DFT results

Calculations on Cu2InAlS4 (101) (space group I-4) (S termination above In, S and Al and, on the other side, Cu termination above S) with r2SCAN yield a mean surface energy γ of 0.54 J/m^2 and an average isotropic surface stress (positive = tensile) of -0.1 N/m.

Calculations on the (111) surface of PbTe3 (space group P4/mmm) (ending in PbTe over 2 Te and, on the other side, ending in 2 Te over PbTe) with r²SCAN+rVV10 yield a mean surface energy γ of 0.33 J/m^2 and an average isotropic surface stress (positive = tensile) of -0.3 N/m.

With r2SCAN, we obtain for the (0001) surface of LaPt2Zn3 (space group P6/mmm) (ending in 3 Zn over LaPt2 and, on the other side, ending in LaPt2 over 3 Zn) a mean surface energy γ of 1.32 J/m^2 and an average isotropic surface stress (positive = tensile) of 2.1 N/m.

With r²SCAN+rVV10, we obtain for 3R-WSe2 (0001) (space group R3m) (Se termination above W) a mean surface energy γ of 0.19 J/m^2, an E_cleav of 24.0 meV Å⁻² and an average isotropic surface stress (positive = tensile) of 0.1 N/m.

With r²SCAN+rVV10, we obtain for C12H24Br2FeN24O6 (101) (space group P-1) (H termination above HBr (out of HNBr), C, CH, 2 N (out of HN2), 3 N (out of 4 N) and N and, on the other side, N (out of 4 N) termination above H (out of HN2), C, N (out of HNBr) and H) a mean surface energy γ of 0.33 J/m^2 and an average isotropic surface stress (positive = tensile) of 0.3 N/m.

Calculations on HoV6Sn6 (0001) (space group P6/mmm) (2 Sn termination above Sn and, on the other side, Sn termination above 3 V) with r2SCAN yield a mean surface energy γ of 1.39 J/m^2 and an average isotropic surface stress (positive = tensile) of 3.3 N/m.

Calculations on Hf2GaN (10-11) (space group R-3m) (Ga termination above Hf and, on the other side, Hf termination above N) with r2SCAN yield a mean surface energy γ of 1.99 J/m^2 and an average isotropic surface stress (positive = tensile) of 1.6 N/m.

Calculations on CuSnIrS4 (101) (space group Imma) (Sn termination above Cu and, on the other side, Cu termination above 2 S) with r2SCAN yield a mean surface energy γ of 0.52 J/m^2 and an average isotropic surface stress (positive = tensile) of 0.0 N/m.

Calculations on the (10-10) surface of Ce3BeCrS7 (space group P63) (ending in S over 2 Cr and, on the other side, ending in S over S and Ce) with r2SCAN yield a mean surface energy γ of 0.90 J/m^2 and an average isotropic surface stress (positive = tensile) of 0.6 N/m.

With r2SCAN, we obtain for the (11-20) surface of Zr3Ti3SiAs2 (space group P-62m) (ending in Ti over 2 Zr and, on the other side, ending in 2 Ti over SiAs2) a mean surface energy γ of 2.01 J/m^2 and an average isotropic surface stress (positive = tensile) of 1.3 N/m.

With r2SCAN, we obtain for Cu2ZnO4 (111) (space group Fd-3m) (Cu termination above Zn and, on the other side, Zn termination above 3 O) a mean surface energy γ of 1.75 J/m^2 and an average isotropic surface stress (positive = tensile) of -1.2 N/m.

With r2SCAN, we obtain for Cu2GaAlSe4 (110) (space group I-4) (CuGaSe2 termination above CuAlSe2 and, on the other side, CuAlSe2 termination above CuGaSe2) a mean surface energy γ of 0.45 J/m^2 and an average isotropic surface stress (positive = tensile) of 0.5 N/m.

Calculations on CoPd3 (100) (space group P4/mmm) (CoPd termination above 2 Pd and, on the other side, 2 Pd termination above CoPd) with r2SCAN yield a mean surface energy γ of 1.80 J/m^2 and an average isotropic surface stress (positive = tensile) of 1.0 N/m.

With r2SCAN, we obtain for Co3Ga2Ge (110) (space group Cmmm) (Ga termination above Co and Ge and, on the other side, Co termination above Ga, Co and Ge) a mean surface energy γ of 1.75 J/m^2 and an average isotropic surface stress (positive = tensile) of 1.9 N/m.

Calculations on ScV2Ga4 (110) (space group I4/mmm) (ScGa2 termination above Ga and, on the other side, Ga termination above 2 V) with r2SCAN yield a mean surface energy γ of 1.61 J/m^2 and an average isotropic surface stress (positive = tensile) of 2.0 N/m.

Calculations on CuInSeS (011) (space group I212121) (Cu termination above S and, on the other side, Se termination above In) with r2SCAN yield a mean surface energy γ of 0.46 J/m^2 and an average isotropic surface stress (positive = tensile) of -0.1 N/m.